Simulation summary

Q: What does HSE06 at r2SCAN's lattice give for the Al_Zn–Li_Zn pair in ZnSe (zinc monoselenide) (charge 0, Cs symmetry)?
A: The average distance between the defect Li and its 4 neighbouring Se atoms in a supercell of 64 lattice sites sampled at a single k-point is 2.461 Å and the average distance between the defect Al and its 4 neighbouring Se atoms in a supercell of 64 lattice sites sampled at a single k-point is 2.403 Å.